Computed values

compound & symmetry & system & method & remark & result \\
\hline
a-Si3N4 surface bearing 4.3 NH2 groups and 4.3 NH groups per nm² & - & reaction N-H* + Ru(EtCp)2 → N-Ru(EtCp)* + EtCpH (Ru(EtCp)2 = bis(ethylcyclopentadienyl)ruthenium) at a full inhibitor layer of 2,2,6,6-tetramethyl-3,5-heptanedione (enol) (bound by Hthd + NH2* → C11H19O2* + NH3; 1.7 per nm²), less one molecule per cell,, 1.16 nm² slab cell, gas phase at 10 Pa & transition-state theory on optB88-vdW//r²SCAN+rVV10 & not checked against measurements; crowded by its periodic images; its edge-sharing tetrahedra may be unusually reactive; one patch of a glass that a learned potential made; the product can fall back, so it assumes a further step that takes 1 s; the reference layer relaxed to a lower form; the slab has a lower form; with estimated vibrations & log10 of the site-normalised net rate (s⁻¹) at 150 °C, parallel reactions not considered -20.4; log10 of the site-normalised net rate (s⁻¹) at 250 °C, parallel reactions not considered -16.9; log10 of the site-normalised net rate (s⁻¹) at 350 °C, parallel reactions not considered -13.6 \\
vapor-phase elimination of atomic Cl from OsO2Cl to give OsO2 & - & - & B2GP-PLYP-D3(BJ)//ωB97X-D3(BJ) & not checked against measurements & bond dissociation energy at 0 K 4.19 eV \\
gas-phase reaction CoCp(CO) + Si(OH)(OSiH3)3 → CoH(OSi(OSiH3)3)Cp(CO) & - & second reactant: a molecular model of a lone silanol; surface modeled: silica & transition-state theory with Eckart tunneling on ωB97M-V//ωB97X-D3(BJ) & not checked against measurements; needs a change of spin, so may be far slower & log10 k (k in cm³ molecule⁻¹ s⁻¹, 100 °C, singlet path, high-pressure limit) -29.6; log10 k (k in cm³ molecule⁻¹ s⁻¹, 200 °C, singlet path, high-pressure limit) -27.3; log10 k (k in cm³ molecule⁻¹ s⁻¹, 300 °C, singlet path, high-pressure limit) -25.7; log10 k (k in cm³ molecule⁻¹ s⁻¹, 400 °C, singlet path, high-pressure limit) -24.5 \\
cubic Y2O3 & Ia-3 & N on O's site, charge 0, spin 1/2, about C1 symmetry, nucleus: O with 4 Y at 2.26 to 2.33 Å, 3.04 Å from the atom with the most spin & r²SCAN on HSE06 geometries & - & ¹⁷O nuclear quadrupole coupling e²Qq/h 0.77 MHz; spin-up minus spin-down electron count in the atom's Voronoi cell 0.032 electrons \\
N-doped m-ZrO2 (P21/c), 3.12% of anion sites substituted, with 1.56% compensating O vacancies & - & lattice-matched to the (001) plane of the polar phase at 0% biaxial strain, in its own lowest-energy orientation, Zr32O61N2 supercell & DFT-LDA & not checked against measurements & shortest lattice parameter of the pseudocubic cell 5.020 Å; intermediate pseudo-cubic cell parameter 5.208 Å; longest pseudocubic lattice parameter 5.252 Å \\
near-interface Hf_Ga plus H in an a-HfO2/a-InGa3Zn2O8 stack & - & d_int = 2.8 Å (in a-InGa3Zn2O8, from interface #1) & HSE06 hybrid DFT & one site in one model; includes a wider rearrangement of the stack; not checked against measurements & hydrogen binding energy (positive when bound, relative to the free atom) for EF at the top of the valence band of amorphous InGa3Zn2O8 5.88 eV; binding energy Eb referenced to an isolated H atom, positive for a bound state, for the Fermi level at the middle of the amorphous InGa3Zn2O8 band gap 4.45 eV; dissociation energy for release of a free H atom, EF = E_CBM of a-InGa3Zn2O8 3.02 eV \\
fcc Rh(111) / 6 atomic planes of Ta-terminated anti-CdI2-type Ta2N(0001) / fcc Rh(111) junction & - & bottom-to-top order, 4:3:4 commensurate interface supercell (surface cells per layer), max. strain 0.6%, layer-to-layer twist of close-packed rows 30°, then 30°, top and bottom electrodes aligned & r2SCAN meta-GGA & an idealized interface & interplanar separation across the Ta2N/upper Rh interface 2.18 Å; minimum N-Rh distance at the interface between the Ta2N and the upper Rh 3.49 Å; minimum Ta-Rh distance at the interface between the Ta2N and the upper Rh 2.43 Å \\
α-quartz SiO2 & P3221 & Au on Si's site, charge +1, spin 1, about C1 symmetry, nucleus: Au with 4 O at 1.87 to 1.89 Å, part of the defect and with the most spin & DD-PBE0 on HSE06 geometries & transition-metal guests' couplings missed their lab check; the orbital term is left out, and may be large & isotropic hyperfine parameter a for ¹⁹⁷Au -93.2 MHz; dipolar part T of the ¹⁹⁷Au hyperfine coupling (A∥ = a_iso + 2T) 3.03 MHz \\
O in place of one Si atom 0.6 Å below the Si-terminated hexagonal MoSi2(10-11) surface & - & relaxed O position: off-site & BEEF-vdW on rescaled rev-vdW-DF2 geometries & the same calculation in rev-vdW-DF2 missed its lab check on pure metals; metastable, as the impurity lies lower away from the site & reaction energy for substituting O for Si, consuming H2O(g) and releasing H2(g) and Si(s) 0.61 eV; solute segregation energy (zero at the corresponding site 4.5 Å deep, negative where this site is more stable) -2.61 eV \\
CaCu5 & P6/mmm, hexagonal & - & r²SCAN + Boltzmann transport & this method missed its lab check & electrical resistivity due to phonon scattering at 673 K, current along a 17.2 uOhm cm; ρc(673 K), phonon-limited 9.04 uOhm cm; direction-averaged phonon-limited resistivity at 673 K 13.2 uOhm cm \\
the third transition state in the aqueous cleavage of the Si-O bond of SiF2-O in the ring SiF2O(SiH2O)2 (a cluster model of strained SiO2) by water (helped by H3PO4) & - & 3 further explicit waters, etchant at 1 mol/L, associative path; at this point: Si-O breaks and H transfer & B3LYP-D4/C-PCM & - & distance between the central Si and the leaving O 1.881 Å; unsigned wavenumber of the imaginary mode 664 cm^-1 \\
gas-phase electron-impact dissociative ionization e + NiOBr → NiO⁺ + Br + 2e & - & - & r²SCAN-D4//ωB97X-D3(BJ) & not checked against measurements & thermochemical threshold Eth(0 K) 12.50 eV \\
monoclinic HfO2 & P21/c & Ti on Hf's site, charge -2, spin 1, about C1 symmetry, nucleus: Hf with 7 O at 2.04 to 2.28 Å, 3.38 Å from the atom with the most spin & DD-PBE0 on HSE06 geometries & hardly checked against measurements for such a metal; the isotropic part lacks core polarization & A_iso(¹⁷⁷Hf) 2.67 MHz; ¹⁷⁷Hf anisotropic hyperfine parameter b (A∥ = a + 2b) -0.08 MHz \\
vapor-phase elimination of atomic O from CrO2(NH2)2 to give CrO(NH2)2 & - & - & CCSD(T)//ωB97X-D3(BJ) & not checked against measurements; some of this molecule's thresholds have a large triples correction; a structure keeps a stray imaginary mode & bond dissociation energy at 0 K 5.24 eV \\
perovskite-structured SrZrO3 & - & monodomain epitaxial (111) film, misfit strain +2%, P21/c symmetry, a ≤ b ≤ c in pseudocubic notation, at 0 K and constant strain & r²SCAN+rVV10 with PBEsol's Born charges and ε∞ & not checked against measurements & large-signal out-of-plane permittivity over ±1 MV/cm 35.0; out-of-plane ΔP at 1 MV/cm 3.01 μC cm⁻²; volumetric energy storage density (ESD) at 1 MV/cm applied across the film thickness 1.50 J/cm³ \\
clean Si(100) surface with the p(2×2) buckled-dimer reconstruction & - & one impact of a neutral 35 eV Ar atom, impact along the surface normal, target point offset 0.1 Å from the highest Si, initial lateral distances 0.10 Å to top Si and 1.82 Å to subsurface Si (1.4 Å deep), substrate temperature 0 K, depths referenced to the highest host atom, positive inward & r²SCAN molecular dynamics & one trajectory, not a mean & increase in potential energy at t = 434.8 fs 13.19 eV \\
gaseous SiOBr2 & - & name: dibromooxosilicon & PBE0-D3(BJ)//ωB97X-D3(BJ) & not checked against measurements & electron affinity (vertical) 0.70 eV; adiabatic electron affinity (EA_a) 2.08 eV; VDE of the anion 3.24 eV \\
CuAu-ordered GaAlAs2 & - & Na substituting for Ga, alloy with ordered site occupancies & DD-RSH-CAM & - & maximum stable charge state 0.00 e; lowest stable charge state -2 e \\
first transition state in the aqueous cleavage of the Si-C bond of Si(OH)3-CH2SiH3 (a cluster model of SiC or SiCO) by OH⁻ & - & 6 further explicit waters, etchant at 1 mol/L, associative path; at this point: Si-O forms & ωB97M-V/SMD//B3LYP-D4 & - & WBI of the Si–C bond to the leaving group 0.75; IAO charge on the central Si atom 1.80 e; IAO-derived partial atomic charge on the C being displaced -1.12 e; WBI of the forming Si–O bond 0.21 \\
polar orthorhombic (Pca21) ZrO2 with Ti on 6.25% of the cation sites & - & (111) film at 0% biaxial strain, one quasi-random Zr30Ti2O64 cell, lowest unconstrained path found for polarization reversal in 32 formula units & HSE06 on r²SCAN+rVV10 geometries & - & calculated E_gap (at the transition state) 4.97 eV \\
MoO3 adsorbed on Mo(111) & - & - & RPBE//rev-vdW-DF2 & the same calculation in rev-vdW-DF2 missed its lab check on binding energies & ΔG of adsorption at 200 °C and a pressure of 10 Pa, harmonic adsorbate model -5.13 eV; ΔG of adsorption at 300 °C and a pressure of 10 Pa, harmonic adsorbate model -4.84 eV; ΔG of adsorption at 400 °C and a pressure of 10 Pa, harmonic adsorbate model -4.56 eV \\
amorphous SiOCN with 11 at.% H (Si40O40N18C10H14 model) & - & one H2O molecule, at the bottleneck window of one cell, a ring made up of 8 Si, 1 C, 2 N and 5 O, centered 2.09 Å from the nearest atom of the guest-free glass, shortest contact r(H···O) = 1.72 Å & r²SCAN on r²SCAN+rVV10 geometries & not checked against measurements; the glass is a bond-switching model; for the intact gas, which may also react with the glass & permeation barrier (highest point on the lowest-barrier path through the glass, relative to the free gas) 0.02 eV; activation energy for diffusion, from the most stable site to the top of the easiest path through the glass 0.53 eV \\
Mg adatom on freestanding h-BN monolayer with one missing hexagonal ring (six atoms) & - & at its final position after adsorption & r²SCAN+rVV10 & - & Bader charge on the Mg atom 1.60 e; site-projected moment of Mg (Hirshfeld scheme) 0.34 μB; total spin moment M_tot 2 μB; distance of closest approach between Mg and N atoms 2.04 Å \\
Co(0001), with a full layer of H in fcc hollows & - & - & r²SCAN+rVV10 & - & WF 4.83 eV \\